Computed values

PrZnH [P4/mmm]
functional: r²SCAN
remark: 4f moments left out
magnetic moment per atom: 0.0 μB/atom

Re₂SbO₆ [C2/c]
functional: GGA-PBE
magnetic moment per atom: 0.0 μB/atom

Rh₃Hf₅ [P6₃/mcm]
functional: r²SCAN
magnetic moment per atom: 0.0 μB/atom

BeCuPt₅ [P4/mmm]
functional: r²SCAN
magnetic moment per atom: 0.0 μB/atom

BeLiKF₄ [P6₃]
functional: GGA-PBE
magnetic moment per atom: 0.0 μB/atom

Fe₃LiK₂P₄ [Ibam]
functional: r²SCAN+rVV10
magnetic moment per atom: 0.0 μB/atom

AlIrSi [C2/m]
functional: r²SCAN
magnetic moment per atom: 0.0 μB/atom

Sc5Co2In4 [Pbam]
functional: r²SCAN
remark: the magnetic order is undecided
magnetic moment per atom: 0.0 μB/atom

NaPBr6 [R3]
functional: r²SCAN
magnetic moment per atom: 0.0 μB/atom

PtNa₂S₂ [Cmc2₁]
functional: HSE06
magnetic moment per atom: 0.0 μB/atom

W₄O₁₁Cl₂ [P6mm]
functional: r²SCAN
magnetic moment per atom: 0.0 μB/atom

CuLi₅O₃ [Cccm]
functional: r²SCAN
magnetic moment per atom: 0.0 μB/atom

MnReCaB₆ [Imm2]
functional: GGA-PBE
magnetic moment per atom: 0.0 μB/atom

Na2CaSb2 [P4/mbm]
functional: r²SCAN+rVV10
magnetic moment per atom: 0.0 μB/atom

HfSiTe [P4/nmm]
functional: r²SCAN
magnetic moment per atom: 0.0 μB/atom

CrPdO₄ [Imma]
functional: r²SCAN
magnetic moment per atom: 0.0 μB/atom